At the r2SCAN level, S-segregated Ru(0001)/3C-SiC(111) coincidence interface, Si-terminated (areal solute density 1/0.76 nm⁻², commensurate 4:3 surface cells, θ = 30°, ε(SiC) = 1.4%, 1.4%) (remark: not checked against measurements; an idealized interface, with no sites tried inside the SiC; includes a transfer of charge that parted faces wouldn't have) shows a free-surface segregation energy of a solute from a substitutional site in bulk Ru to the SiC fracture surface (negative if bound) of -4.28 eV.